Simulation summary

Calculations on Ca on Ga's site next to a vacancy of Ga in β-Ga2O3 (C2/m) (charge -1, spin 1/2, on the Ga site with 4 O at a mean 1.84 Å and the Ga site with 6 O at a mean 2.00 Å, about C1 symmetry, nucleus: Ca with 7 O at 2.16 to 2.83 Å, part of the defect, 2.37 Å from the atom with the most spin) with r²SCAN on HSE06 geometries (remark: the isotropic part lacks core polarization) yield an A_iso(⁴³Ca) of 1.55 MHz and an anisotropic ⁴³Ca hyperfine constant b (A∥ = a + 2b) of -0.18 MHz. Calculations on the Ca–S complex (Ca_{Al}–S_{N}) in w-AlN (charge +1, spin 1/2, about Cs symmetry, nucleus: Ca with 4 N at 2.16 to 2.47 Å and 1 S at 2.47 Å, part of the defect, 2.18 Å from the atom with the most spin) with PBEsol on HSE06 geometries (remark: the isotropic part lacks core polarization) yield an A_iso(⁴³Ca) of 4.11 MHz and an anisotropic ⁴³Ca hyperfine constant b (A∥ = a + 2b) of -9.89 MHz.